First-principles data

formula, case, method, remark, result
the aqueous cleavage of the Si-Si bond of Si(SiH3)2(OH)-SiH3 (a cluster model of silicon) by water, "4 further explicit waters, in pure water, associative path", LC-ωPBE-D3(BJ)/SMD//B3LYP-D4, this method missed its lab check, "free energy of the pre-reaction complex with respect to the isolated reactants at 25 °C 19.2 kJ/mol; G(TS1) − ΣG(isolated reactants) at 25 °C (Si–O bond formation and 2 H transfers) 100.1 kJ/mol; G_rel of the 1st intermediate (adduct, T = 25 °C, referenced to separated reactants) 99.1 kJ/mol; Gibbs free energy change from the separated reactants to the second intermediate, an adduct, at 25 °C 106.4 kJ/mol; Gibbs energy of the third transition state relative to the separated reactants (Si-Si breaks and H transfer, 25 °C) 114.2 kJ/mol; free energy of the third intermediate, with the bond cleaved and a new group attached to the centre, with respect to the isolated reactants at 25 °C 108.5 kJ/mol"
reaction of HF₂⁻ with Ge(GeH₃)₂(OH)-H (a germanium cluster model) in water that breaks the Ge–H bond, "3 extra explicit H2O, [etchant] = 1 M, associative pathway", r2SCAN-D4/SMD//B3LYP-D4, this method missed its lab check, "free energy of the pre-reaction complex with respect to the isolated reactants at 25 °C 18.5 kJ/mol; free energy ΔG of the reaction intermediate referenced to infinitely separated reactants (adduct, 25 °C) 35.4 kJ/mol; ΔG‡ of TS2 (Ge–H scission with H transfer, 25 °C) measured from the separated reactants 99.2 kJ/mol; Gibbs energy ΔG of the post-reactive complex relative to the reactants at infinite separation (25 °C) -4.1 kJ/mol"
HF-mediated Si–N bond cleavage in the Si(NH₂)₂(OH)-N(SiH₃)₂ cluster model of SiN_x in water, "3 extra explicit H2O, [etchant] = 1 M, associative pathway", LC-ωPBE-D3(BJ)/SMD//B3LYP-D4, this method missed its lab check, "free energy of the pre-reaction complex with respect to the isolated reactants at 25 °C -7.0 kJ/mol; ΔG‡(TS1) vs. separated reactants (Si–F formation, 25 °C) 11.9 kJ/mol; G_rel of the 1st intermediate (adduct, T = 25 °C, referenced to separated reactants) -30.9 kJ/mol; G_rel of the 2nd TS (H transfer, 25 °C, reference: reactants at infinite separation) 4.4 kJ/mol; Gibbs free energy change from the separated reactants to the second intermediate, an adduct, at 25 °C 3.3 kJ/mol; third transition-state free energy at 25 °C for silicon–oxygen bond formation with hydrogen transfer, referenced to infinitely separated reactants 18.2 kJ/mol"
the aqueous cleavage of the Si-O bond of Si(OSiH3)2Cl-OSiH3 (a cluster model of SiO2) by HF, "3 further explicit waters, etchant at 1 mol/L, associative path", ωB97M-V/SMD//B3LYP-D4, this method missed its lab check, "free energy of the pre-reaction complex with respect to the isolated reactants at 25 °C 33.9 kJ/mol; G(TS1) − ΣG(isolated reactants) at 25 °C (Si–F bond formation and 2 H transfers) 52.6 kJ/mol; G_rel of the 1st intermediate (adduct, T = 25 °C, referenced to separated reactants) 31.4 kJ/mol; G_rel of the 2nd TS (H transfer, 25 °C, reference: reactants at infinite separation) 44.5 kJ/mol; TS3 free energy vs. free reactants (Si-O bond rupture, 25 °C) 50.0 kJ/mol; Gibbs energy ΔG of the post-reactive complex relative to the reactants at infinite separation (25 °C) 37.5 kJ/mol"
reaction of H₃O⁺(aq) with the In₂O₃ model cluster InF₂(H₂O)-OIn(OH)₂(H₂O) that hydrolyzes the In–O bond, "extra explicit H2O: 3, etchant: 1 mol/L, reaction type: hydrolysis", LC-ωPBE-D3(BJ)/SMD//B3LYP-D4, "this method missed its lab check; includes the metal's uptake of water; the metal may hold too few waters; forms with a further bridge, which can be much lower, were left out", free energy of the pre-reaction complex with respect to the isolated reactants at 25 °C -81.8 kJ/mol; Gibbs energy of the activated complex for indium–oxygen bond rupture minus that of the isolated reactants at 25 °C -32.6 kJ/mol; Gibbs energy ΔG of the post-reactive complex relative to the reactants at infinite separation (25 °C) -45.6 kJ/mol
Ge–Ge oxidation in Ge(GeH₃)₂F–GeH₃ (Ge cluster model) by HO₂⁻(aq), "3 extra explicit H2O, [etchant] = 1 M, multistep oxidation pathway", r2SCAN-D4/SMD//B3LYP-D4, this method missed its lab check, "free energy of the pre-reaction complex with respect to the isolated reactants at 25 °C 17.4 kJ/mol; free energy ΔG of the reaction intermediate referenced to infinitely separated reactants (adduct, 25 °C) -9.1 kJ/mol; free energy of the second transition state (formation of the Ge-O bond with cleavage of the Ge-Ge and O-O bonds) with respect to the isolated reactants at 25 °C 28.1 kJ/mol; Gibbs energy ΔG of the post-reactive complex relative to the reactants at infinite separation (25 °C) -363.0 kJ/mol"
aqueous Si-O scission with OH⁻ as the etching species (Si(OH)F₂-OSi(OH)₃ cluster for SiO₂), "3 extra explicit H2O, [etchant] = 1 M, associative pathway", LC-ωPBE-D3(BJ)/SMD//B3LYP-D4, this method missed its lab check, "free energy of the pre-reaction complex with respect to the isolated reactants at 25 °C -44.2 kJ/mol; ΔG‡(TS1) vs. separated reactants (Si–O formation + H transfer, 25 °C) -5.4 kJ/mol; free energy ΔG of the reaction intermediate referenced to infinitely separated reactants (adduct, 25 °C) -62.3 kJ/mol; free energy of the second transition state (Si–O bond breaking) relative to the isolated reactants at 25 °C -3.0 kJ/mol; Gibbs energy ΔG of the post-reactive complex relative to the reactants at infinite separation (25 °C) -54.0 kJ/mol"
aqueous cleavage of the Si-O bond of Si(OCH3)2(CH2OC(O)(C(CH3)(=CH2)))-OCH3 by acid hydrolysis with H3O⁺, "3 extra explicit H2O, [etchant] = 1 M, associative pathway", ωB97M-V/C-PCM//B3LYP-D4, "this method missed its lab check; probably too high, as the hydronium must stay beside the bond", "free energy of the pre-reaction complex with respect to the isolated reactants at 25 °C 17.3 kJ/mol; ΔG‡(TS1) vs. separated reactants (Si–O formation + H transfer, 25 °C) 64.9 kJ/mol; G_rel of the 1st intermediate (adduct, T = 25 °C, referenced to separated reactants) 52.9 kJ/mol; Gibbs free energy change from the separated reactants to the second intermediate, an adduct, at 25 °C 52.2 kJ/mol; ΔG(TS2, Si–O cleavage + H transfer) vs. separated reactants at 25 °C 64.8 kJ/mol; Gibbs energy ΔG of the post-reactive complex relative to the reactants at infinite separation (25 °C) 12.2 kJ/mol"